First-principles data

Task: estimate the r2SCAN with HSE06 band edges result for a barium atom occupying a tellurium lattice site (BaTe) in paratellurite (TeO₂) (remark: a further charge may be stable).
Answer: max. stable charge state q 0.00 e and lowest stable charge state -2 e

Q: What does r2SCAN give for Bi on C's site in Ti3SiC2 (P63/mmc) (remark: not checked against measurements)?
A: The solution energy of Bi relative to bulk Bi and diamond is 8.59 eV.

Task: estimate the PBEsol ΔSCF on HSE06 geometries result for an O atom (bonded to 1 O at 1.45 Å, 1 Hf at 2.11 Å and 1 In at 2.17 Å; 4.5 Å from the defect's centre; 0.2 Å into the amorphous In2O3 from the interface) at Al on In's site with added H (charge +3; 4.1 Å into the amorphous In2O3 from the interface) in a stack of all-amorphous HfO₂-on-In₂O₃ stack (remark: atoms' shifts narrowly missed their lab check; one small model of the interface; includes a wider rearrangement of the stack).
Answer: O 1s chemical shift relative to the same atom in the absence of the defect 2.87 eV, initial-state O 1s binding energy shift relative to the same atom in the defect-free structure 2.73 eV and O 1s ΔBE, final-state part (with defect minus without, same atom) 0.14 eV

Task: estimate the TASK on r2SCAN geometries result for carbon-doped c-BN (F-43m) (C on 1.56% of B sites, 1.3×10²¹ C atoms per cm³) (periodic dopant array, charge state q = 0, cell fixed to the undoped r2SCAN lattice, local symmetry 3m, no SOC) (remark: not checked against measurements; other states lie between the host-like edges).
Answer: theoretical bandgap shift upon doping, measured between the host-like band edges -0.055 eV

Q: What does ωB97M-V//ωB97X-D3(BJ) give for the gas-phase dissociation Hf(OMe)4(py) → Hf(OMe)4 + pyridine (py: pyridine) (remark: not checked against measurements)?
A: The bond strength (BDE, 0 K) is 0.67 eV.

Task: estimate the HSE06 on r2SCAN geometries result for an O atom (bonded to 1 In, 1 Ga and 2 Zn; 3.57 Å from the defect) at interstitial H (charge +1; as a hydroxyl; nearest metals Ga at 2.4 Å, Zn at 2.5 Å, In at 2.9 Å, Zn at 3.0 Å and Ga at 3.3 Å) in InGaZnO₄ (amorphous, quench rate = 3 K/ps) (remark: such values missed their lab check; a learned potential made the glass).
Answer: ¹⁷O quadrupole coupling C_Q (eQV_zz/h) 3.54 MHz

Q: What does HSE06+D3(BJ) give for a near-interface O dangling bond bonded to two Al for a-Al₂O₃ on 1L-MoS₂ (1.7 Å from interface 1 on the amorphous Al₂O₃ side) (remark: one site in one model; the glass itself may hold the carrier; this method missed its lab check)?
A: The total mass-weighted displacement, 0/-1 is 4.9 amu^½ Å.

Q: What does rev-vdW-DF2//r2SCAN+rVV10 give for the etch reaction GaF3(s) + 2 PEt3(g) → GaF3(PEt3)2(g) of periodic bulk crystal of GaF₃ (R-3c) (remark: only r2SCAN+rVV10 has a lab check's verdict)?
A: The overall ΔE per removed atom is -0.27 eV.

Q: What does B3LYP-D4/C-PCM give for the rupture of the Si–N bond of SiF₃-NHSiH₃ (a molecular model of silicon nitride) by the HF₂⁻ anion together with the NH₄⁺ cation in water (reactants plus 3 explicit H2O, preformed etchant complex conc. 1 M, associative mechanism) (remark: this method missed its lab check; ωB97M-V's Si-N barriers are far below those from measured etch rates)?
A: The G(top) − G(bottom) at 25 °C for the two points that set the ωB97M-V barrier is 34.3 kJ mol⁻¹.

Q: What does RPBE//rev-vdW-DF2 give for the reaction H₂* → 2 H* on Al-terminated Al₃Ti(110) precovered with 8.6 I per nm² (cell cross-section 1.4 nm^2) (remark: the surface itself rearranges; the layer rearranges into a lower form than its reference; an adsorbed state may be short-lived; the layer has a lower arrangement that the search missed; counts from the reactant's rearranged layer; the top may be too high, as its layer is in a higher form than the reactant's; the search may have missed a lower arrangement of the layer; may include a further rebuilding of the surface; a lower path may have been missed; DFT didn't follow the whole path)?
A: The reverse activation barrier from the separately adsorbed products is 1.89 eV.

Task: estimate the r2SCAN on HSE06 geometries result for Co on La's site in hexagonal La2O3 (P-3m1) (charge +3, spin 5/2, about Cs symmetry, nucleus: Co with 4 O at 1.79 to 1.83 Å, part of the defect and with the most spin) (remark: a lower, rearranged state exists).
Answer: local spin population from Voronoi analysis 3.143 electrons

Task: estimate the B3LYP-D4/C-PCM with no outer waters result for the [Rh(CH₃N₅)(OH)(H₂O)₄]2+ cation in aqueous media (octahedral, singlet, ligand bound by 1 ring N, protonated at ring N; ligand, in any protonation state: 5-aminotetrazolate).
Answer: d(O–H) of the most positively charged hydrogen 0.975 Å, zero-point energy (ZPE) 481.0 kJ mol⁻¹ and CN(Rh) 6